V_O + 2H defect close to the orthorhombic Hf0.5Zr0.5O2(100)/amorphous SiO2 interface, in orthorhombic Hf0.5Zr0.5O2, 5.9 Å from interface 1 by TASK (remark: one site in one model; shallow levels aren't counted; the passivant doesn't stay bonded at the defect) -> stable charge state with the Fermi level at the VBM of orthorhombic Hf0.5Zr0.5O2 4 e, thermodynamically stable charge state at E_F = E_CBM of orthorhombic Hf0.5Zr0.5O2 -4 e